Cs₂AgCdF₆ (space group I4/mmm) / r²SCAN / mean atoms-in-molecules (AIM) basin volume for Cs 31.9 Å³ / mean atoms-in-molecules (AIM) basin volume for Ag 15.2 Å³ / mean atoms-in-molecules (AIM) basin volume for Cd 13.9 Å³ / mean atoms-in-molecules (AIM) basin volume for F 14.6 Å³
Sc2CS (space group P63/mmc) / r²SCAN / mean atoms-in-molecules (AIM) basin volume for Sc 9.8 Å³ / mean atoms-in-molecules (AIM) basin volume for C 18.2 Å³ / mean atoms-in-molecules (AIM) basin volume for S 23.6 Å³
KAsBrF₃ (space group P-1) / r²SCAN / mean atoms-in-molecules (AIM) basin volume for K 20.4 Å³ / mean atoms-in-molecules (AIM) basin volume for As 15.2 Å³ / mean atoms-in-molecules (AIM) basin volume for Br 39.4 Å³ / mean atoms-in-molecules (AIM) basin volume for F 15.5 Å³
Y₂MgRh₃ (space group P-3m1) / r²SCAN / mean atoms-in-molecules (AIM) basin volume for Y 13.9 Å³ / mean atoms-in-molecules (AIM) basin volume for Mg 5.9 Å³ / mean atoms-in-molecules (AIM) basin volume for Rh 25.3 Å³